Calculated properties

According to r2SCAN-D4//rev-vdW-DF2, solid Zr(C17H33N2Si2)(Me) (C17H33N2Si2 has SMILES CC(C)(C)[N-][Si](C)(C)c1cc[c-]([Si](C)(C)[N-]C(C)(C)C)c1) (molecular crystal in the P21/c structure, primitive cell of 4 formula units) (remark: the same calculation in rev-vdW-DF2 missed its lab check on differences between like compounds) has a static sublimation energy without vibrational contributions of 106.4 kJ mol⁻¹, a subl. enthalpy (298 K, ΔE_static − 2RT approximation) of 101.4 kJ mol⁻¹ and a dispersion component (D4) of the static energy of sublimation of 78.6 kJ mol⁻¹.

At the r2SCAN+rVV10//rev-vdW-DF2 level, solid Al(C11H24N3)3 (C11H24N3 has SMILES CCN(CC)C(=NC(C)C)[N-]C(C)C) (hypothetical C2/c molecular crystal with 2 formula units in the primitive cell, packing taken from the In analog) (remark: the same calculation in rev-vdW-DF2 missed its lab check on differences between like compounds) shows a static sublimation energy without vibrational contributions of 169.1 kJ mol⁻¹ and a subl. enthalpy (298 K, ΔE_static − 2RT approximation) of 164.1 kJ mol⁻¹.

At the rev-vdW-DF2 level, solid W(C20H30Si)H2 (C20H30Si has SMILES Cc1c(C)c(C)[c-]([Si](C)(C)[c-]2c(C)c(C)c(C)c2C)c1C) (molecular crystal in the P-1 structure, primitive cell of 4 formula units) (remark: this method missed its lab check on differences between like compounds; this functional's sublimation energies depend on the pseudopotentials) shows a static sublimation energy without vibrational contributions of 134.0 kJ mol⁻¹, a subl. enthalpy (298 K, ΔE_static − 2RT approximation) of 129.1 kJ mol⁻¹, an E(unrelaxed isolated molecule) − E(crystal per molecule) of 137.0 kJ mol⁻¹ and a molecular relaxation energy (gas-phase minimum minus isolated molecule at its crystal geometry) of -3.0 kJ mol⁻¹.

At the r2SCAN+rVV10//rev-vdW-DF2 level, solid Cu(C5H2F7N2)2 (C5H2F7N2 has SMILES N=C(C(F)=C([NH-])C(F)(F)F)C(F)(F)F) (molecular crystal in the P-1 structure, primitive cell of 4 formula units) (remark: the same calculation in rev-vdW-DF2 missed its lab check on differences between like compounds) shows a static sublimation energy without vibrational contributions of 147.6 kJ mol⁻¹ and a subl. enthalpy (298 K, ΔE_static − 2RT approximation) of 142.6 kJ mol⁻¹.

According to PBE0-D4//rev-vdW-DF2, solid Al(iPr-amd)3 (molecular crystal, space group R3, 1 formula unit per primitive cell, hypothetical packing copied from the In analogue, an ordered model of a disordered crystal) (remark: the same calculation in rev-vdW-DF2 missed its lab check on differences between like compounds) has a static sublimation energy without vibrational contributions of 113.7 kJ mol⁻¹, a Δ_subH at 298 K of 110.3 kJ mol⁻¹ and a dispersion component (D4) of the static energy of sublimation of 143.2 kJ mol⁻¹.

According to rev-vdW-DF2, Ti(C5H5)2Cl2(cr) (hypothetical P-1 molecular crystal with 4 formula units in the primitive cell, packing taken from the Zr analog) (remark: this method missed its lab check on differences between like compounds; this functional's sublimation energies depend on the pseudopotentials) has a static sublimation energy without vibrational contributions of 118.3 kJ mol⁻¹, a Δ_subH at 298 K of 113.2 kJ mol⁻¹, an E(unrelaxed isolated molecule) − E(crystal per molecule) of 121.9 kJ mol⁻¹ and a molecular relaxation energy (gas-phase minimum minus isolated molecule at its crystal geometry) of -3.6 kJ mol⁻¹.

At the r2SCAN+rVV10//rev-vdW-DF2 level, solid Y(diglyme)(hfac)3 (molecular crystal, space group Pna21, 4 formula units per primitive cell, hypothetical packing copied from the Tb analogue) (remark: the same calculation in rev-vdW-DF2 missed its lab check on differences between like compounds) shows a static sublimation energy without vibrational contributions of 173.9 kJ mol⁻¹ and a subl. enthalpy (298 K, ΔE_static − 2RT approximation) of 168.9 kJ mol⁻¹.

According to r2SCAN-D4//rev-vdW-DF2, the sublimation Zn2(C14H25N2Si)2(Me)2(s) → Zn2(C14H25N2Si)2(Me)2(g) (C14H25N2Si has SMILES CC(C)C(C)(C)[Si](C)(C)[N-]Cc1ccccn1) (molecular crystal in the P21/c structure, primitive cell of 2 formula units) (remark: the same calculation in rev-vdW-DF2 missed its lab check on differences between like compounds) has a static sublimation energy without vibrational contributions of 183.0 kJ mol⁻¹, a subl. enthalpy (298 K, ΔE_static − 2RT approximation) of 178.1 kJ mol⁻¹ and a dispersion component (D4) of the static energy of sublimation of 129.4 kJ mol⁻¹.